Calculations on hafnium-site gallium next to hafnium-site lanthanum (Ga_Hf–La_Hf) in hafnium zirconate (HfZrO4) (space group Pc) (polar orthorhombic phase, Hf and Zr in alternate (001) planes, charge -1, spin 1/2, about C1 symmetry, nucleus: O with 1 O at 2.09 Å, 1 Hf at 2.13 Å and 2 Zr at 2.15 to 2.24 Å, with the most spin) with r2SCAN on HSE06 geometries (remark: this charge is never the stable one; in a test radical the isotropic part was over 25% off the all-electron value) yield an isotropic ¹⁷O hyperfine coupling a of -104 MHz and an axial ¹⁷O hyperfine coupling b (A∥ = a + 2b) of -79.5 MHz.
With HSE, we obtain for yttrium-site germanium next to the oxygen self-interstitial (Ge_Y–O_i) in cubic yttrium sesquioxide (space group Ia-3) (charge +2, spin 1/2, on the Y site with 6 O at a mean 2.28 Å, about C1 symmetry, nucleus: O with 4 Y at 2.23 to 2.34 Å, 2.73 Å from the atom with the most spin) an isotropic ¹⁷O hyperfine coupling a of -10.9 MHz, an axial ¹⁷O hyperfine coupling b (A∥ = a + 2b) of -10.6 MHz, a quadrupole coupling eQVzz/h of ¹⁷O of 0.81 MHz, a field-gradient asymmetry η of 0.42, a net spin on the atom (in its Voronoi cell) of 0.059 electrons and a net s spin on the atom (in its PAW sphere) of 0.002 electrons.